Computed values

At the HSE06 level, a (110)-oriented Ba3Pd2Ge4 surface (#12) (7.9 Å slab) (remark: doubtful: it includes the strain energy of another functional's geometry) shows a specific surface energy of 0.71 J/m2.
According to HSE12s, Y4Au3Zn (P4/mmm) has a computed VBM–CBM gap of 0.00 eV.
At the HSE06+D3 level, a sheet of ZrSnS3Se (Cm) (2 layers) shows a computed minimum vertical band gap of 1.570 eV.
According to optB88-vdW, a (010)-oriented SrScCuTe3 surface (#11) (4.2 Å slab) (remark: doubtful: it includes the strain energy of another functional's geometry) has a specific surface energy of 0.54 J/m2.
According to optB88-vdW, a (110)-oriented Ir3Rh5 surface (#123) (3.8 Å slab) (remark: doubtful: it includes the strain energy of another functional's geometry) has a specific surface energy of 2.86 J/m2.
According to PBEsol, a (001)-oriented ZrCo4P2 surface (#136) (5.2 Å slab) has a specific surface energy of 2.72 J/m2.
According to MACE-MPA-0 (machine-learned potential), V6AlFeN2 (#38) has an incompressibility of 176 GPa.
According to PBEsol, a neutral Ba vacancy in Ba3Ir4In4 (I-42m) (33-atom cell, from the pure elements) has a defect formation enthalpy ΔHf of 2.32 eV.
At the HSE06 level, a (010)-oriented ordered Cd0.75Hg0.25O surface (#31) (12.7 Å slab) shows an ionization potential of 6.50 eV.
According to DSH, Mg2Cd2Te3Se (C2) has a computed VBM–CBM gap of 2.69 eV.
At the N12 level, a (100)-oriented MnCoNi2 surface (#139) (5.2 Å slab) shows a density of states within about 0.2 eV of the Fermi energy of 1.310 states/eV per atom, a spin polarisation of the electronic states near the Fermi level of -23.62 % and a largest on-site spin moment of 3.556 μ_B.
According to PET-OMat-S (machine-learned potential), a neutral germanium vacancy defect in Ti2Pd9Ge (#123) (48-atom supercell, referenced to the pure elements) has a defect formation enthalpy ΔHf of 1.66 eV.